crystal, space group, case, method, remark, result
CoIn₂, "Fddd, orthorhombic", "(100) facet, slab thickness = 3.9 Å", DFT-PBEsol, doubtful, degree of spin polarisation around E_F -28.91 %
RhCo, P-3m1, "(10-10) surface, 4.5 Å film", hybrid DFT (HSE06), "doubtful: the cells may be in different spin or electronic states, so their differences needn't come from the stated change", average DOS within approximately ±0.2 eV of the Fermi level 0.295 states/eV per atom; degree of spin polarisation around E_F -18.36 %; maximum local spin moment 2.258 μB
AuCuIn2Te4, I-4, -, DFT-PBEsol, -, G_H 18.19 GPa; Young's modulus E in the Hill approximation 48.73 GPa; elastic constant C11 65.33 GPa; elastic constant C12 43.25 GPa; elastic constant C13 43.20 GPa
CoPd₆Zn, "P4/mmm, tetragonal", "neutral Co vacancy (VCo), 32-atom host supercell", DFT (r2SCAN), -, average DOS within approximately ±0.4 eV of the Fermi level 0.890 states/eV per atom; degree of spin polarisation around E_F -21.78 %; total spin magnetic moment of the cell 11.29 μB; maximum local spin moment 2.308 μB
RuZn₄, "I4/m, tetragonal", "Al incorporated on the Zn sublattice (AlZn), 1/20 substitution", DFT (r2SCAN), -, length of lattice vector a 6.314 Å; lattice parameter c 3.424 Å; average distance from the impurity site to the 12 nearest atoms 2.704 Å; lattice volume change on a per-atom basis 0.170 %
CoSi4, P3121, "Ge substituting for Si (site 2 of 3), 1 in 24", DFT-PBEsol, -, ΔE_sub 0.28 eV
HfZrTaS₆, "P312, trigonal", "neutral Hf self-interstitial (Hfᵢ), 27-atom host supercell", r2SCAN+D3(BJ), -, average DOS within approximately ±0.4 eV of the Fermi level 0.393 states/eV per atom
Ba₂N (dibarium nitride), "R-3m, rhombohedral", -, DFT (r2SCAN), doubtful, ΔH_f -0.63 eV atom⁻¹